Simulation summary

compound & space group & system & theory & remark & result \\
\hline
ScV0.75As0.25O4 & I41/amd & random alloy & r²SCAN & - & ⟨dNN(V–O)⟩ 1.70 Å; ⟨dNN(As–O)⟩ 1.68 Å \\
tetragonal Ba2Zn3As2O2 & I4/mmm & (103) surface plane, terminated by ZnO over BaZn, from the bulk band edges & r²SCAN & - & ionization potential 3.7 eV \\
ferroelectric orthorhombic hafnium oxide & - & Si_Hf–F_O center & HSE & some electrons of F_O–Si_Hf(-3) may be the host's own & complex binding energy (F_O⁻¹ + Si_Hf⁻² → (F_O–Si_Hf)⁻³, positive if bound) 0.89 eV \\
zinc-blende aluminum phosphide & F-43m & C_P center & HSE & - & acceptor level (0/-1) above Ev 0.14 eV; acceptor level (0/-1) below Ec 2.15 eV \\
tetragonal SrPt2ZnAl & I-4m2 & Al and Zn on each other's sites, charge: 0 & r²SCAN & - & swap energy ΔE_swap for two nearby atoms -0.15 eV \\
MgHg4S5 & P3m1 & (10-10) surface, ending in Mg2Hg3S5 over Hg5S5, from the bulk band edges & HSE & - & ionization potential 6.1 eV \\
hexagonal aluminum diboride & P6/mmm & neutral v_Al center, Al-rich conditions & r²SCAN & - & E_f (unrelaxed) -0.41 eV \\
β-Cs2I4O11 & - & Na_Cs center, defect on 4e at 0.12, 0.25, 0.06, at the chemical potentials of the phases the host would decompose to & r2SCAN with HSE06 band edges & - & formation energy (EF = Eg/2) 0.82 eV \\
tetragonal tin monoxide & P4/nmm & diffusion of oxygen-site nitrogen via oxygen vacancies, singly positive & HSE & - & migration barrier within the (0 0 1) plane 1.20 eV; highest transition-state energy among solute hops 1.20 eV \\
Mg2Al2Se5 & P-3m1 & interstitial H & r2SCAN+rVV10 with HSE06 band edges & - & transition level (+1/-1) above Ev 0.89 eV; transition level (+1/-1) below Ec 1.24 eV \\
triclinic potassium gadolinium molybdate & - & (01-1) surface plane, terminated by O over 2 O & r²SCAN & - & computed surface bandgap Eg 3.84 eV \\
monoclinic Zr3Sn2Se8 & C2/m & Al_Zr center, Wyck. 2a, frac. coords. 0 0 0 & r2SCAN+rVV10 with HSE06 band edges & - & acceptor level (0/-1) above Ev 0.00 eV; acceptor level (0/-1) below Ec 0.90 eV \\